DFT results

We ran DD-PBE0 on the Re_Mg defect in magnesium metasilicate post-perovskite [Cmcm] (dopant: Re, 16.7%) (remark: doubtful) and found that its calculated largest spacing between adjacent energy levels near the Fermi level is 3.711 eV. As measured, undoped MgSiO3 (enstatite, Pbca) has a band gap of 8.8 eV (300 K, normal-incidence specular reflectance). We ran HSE06 on the Mn_W defect in tetragonal ordered W0.5Mo2.5Al [P-4m2] (on 1 of 4 sublattice sites) and found that its mean density of states in a window of roughly ±0.4 eV centred on EF is 0.388 states/eV per atom.